Computed values

[r²SCAN+rVV10] film of Pnma strontium hafnate (001) on R-3m Ba3Nb2O8(01-12): W_sep = 1.32 J/m^2, shortest distance across the interface = 2.27 Å, interfacial dipole energy = 0.69 eV
[r²SCAN+rVV10] R-3c AlF3(01-12) on I4/mmm Ba2HfS4(001): W_sep = 0.84 J/m^2, shortest distance across the interface = 2.46 Å, interfacial dipole energy = 3.34 eV
[r²SCAN+rVV10] P6/mmm TaB2(0001) on P63mc GaN(10-10) (remark: this method failed a lab check: work of separation): W_sep = 3.87 J/m^2
[r²SCAN+rVV10] interface between Cu3Au(111) and Hf-ended strontium hafnate (010) (orthorhombic perovskite structure) (remark: this method failed a lab check: a work of adhesion's change between two substrates): W_sep = 1.14 J/m^2, min(W_sep, 2γ_metal) = 1.14 J/m^2, Young contact angle θ_Y = 108 °
[r²SCAN+rVV10] film of Fm-3m lead selenide (111) on Cmc21 Rb2Se3(110): W_sep = 0.43 J/m^2, shortest distance across the interface = 3.00 Å, interfacial dipole energy = 0.55 eV
[r²SCAN+rVV10] film of Pnma platinum silicide (011) on P21/c xenon tetrafluoride (100) (remark: this method failed a lab check: work of separation): W_sep = 5.97 J/m^2
[r²SCAN+rVV10] P63/mmc Ti2AlN(0001) on Fd-3m LiGa(111): W_sep = 2.42 J/m^2, shortest distance across the interface = 2.53 Å, ΔΦ (Ti2AlN relative to LiGa) = 1.78 eV
[r²SCAN+rVV10] film of F-43m gallium antimonide (110) on C2/m arsenic telluride (201): W_sep = 0.28 J/m^2, shortest distance across the interface = 2.84 Å, interfacial dipole energy = 0.22 eV
[r²SCAN+rVV10] film of Pnnm iron diselenide (001) on C2/c niobium pentoxide (100): W_sep = 0.75 J/m^2, shortest distance across the interface = 2.00 Å, interfacial dipole energy = -0.31 eV
[r²SCAN+rVV10] film of P-62m Pd2Ge(10-10) on Fm-3m calcium fluoride (111) (remark: this method failed a lab check: work of separation): W_sep = 0.45 J/m^2
[r²SCAN+rVV10] film of P4/nmm zirconium monosulfide (001) on Ia-3 yttrium oxide (110) (remark: this method failed a lab check: work of separation): W_sep = 0.77 J/m^2
[r²SCAN+rVV10] R-3 CrBr3(0001) on Fd-3m Si(110): W_sep = 0.22 J/m^2, shortest distance across the interface = 3.31 Å, interfacial dipole energy = 0.11 eV
[r²SCAN+rVV10] film of P4/nmm lanthanum fluorosulfide (001) on Fd-3m germanium(100): W_sep = 0.93 J/m^2, shortest distance across the interface = 2.47 Å, interfacial dipole energy = -0.28 eV
[r²SCAN+rVV10] film of I-42d silver gallium selenide (110) on I-42d cadmium silicon arsenide (110): W_sep = 1.21 J/m^2, minimum film–substrate interatomic distance = 2.34 Å, dipole at the interface = 0.18 eV
[r²SCAN+rVV10] film of Pnnm platinum dioxide (110) on C2/c LSO(10-1): W_sep = 1.62 J/m^2, shortest distance across the interface = 1.99 Å, interfacial dipole energy = 1.35 eV
[r²SCAN+rVV10] film of I-42d zinc tin antimonide (100) on I-42d cadmium tin arsenide (100), coincidence cell 3: W_sep = 1.33 J/m^2, minimum film–substrate interatomic distance = 2.46 Å, dipole at the interface = -0.06 eV